Simulation summary

Calculations on the removal of one surface atom as GeF4(g) on Ge(111) with top-site H termination (one H per top Ge atom) and 4.8 F per nm² substituted for H (simulation cell with a 1.25 nm² cross-section parallel to the surface) with rev-vdW-DF2//r²SCAN+rVV10 (remark: not checked against measurements; an upper bound) yield an energy of removal at the most favourable site found, using surface ligands where any are needed of 3.50 eV. With r²SCAN+rVV10, we obtain for the removal of one surface atom as SiF2(g) on Si(100)(2×1)-Br (one Br atop each dimer atom) with 1.7 F per nm² substituted for Br (simulation cell with a 1.18 nm² cross-section parallel to the surface) (remark: not checked against measurements; an upper bound) an energy of removal at the most favourable site found, using surface ligands where any are needed of 4.92 eV.